Computed values

ordered CdSe0.25S0.75 (Pm-3m, cubic)
functional: MACE-MPA-0 (machine-learned potential)
bulk modulus: 68 GPa

NiPtV (Imm2, orthorhombic), (110) slab, thickness t = 10.8 Å
functional: DFT-PBE
E_surf: 2.02 J/m^2

β-Ge3N4 (P6_3/m, hexagonal), (0001) slab, thickness t = 6.2 Å
functional: PBE+D3
remark: doubtful: it includes the strain energy of another functional's geometry
E_surf: 2.05 J/m^2

ordered Ta0.6Nb0.4C (Immm, orthorhombic)
functional: PET-OMat-S (machine-learned potential)
remark: without LO-TO splitting
highest-frequency Γ mode without LO–TO splitting: 608 cm⁻¹

Ge2Sn (P-3m1, trigonal)
functional: DFT-PBE
DOS near EF (about ±0.2 eV): 0.155 states/eV per atom

ordered RuGe0.5Si0.5 (P2_1, monoclinic), (001) slab, thickness t = 9.7 Å
functional: DFT-r2SCAN
WF: 4.58 eV

AgCuGeSe3 (Cm), (010) surface, 4.1 Å film
functional: PBE+D3
EA: 3.83 eV

ZrO2 (P42/nmc), neutral O interstitial, 48-atom cell, O-rich
functional: DFT-PBEsol
energy of formation: 1.76 eV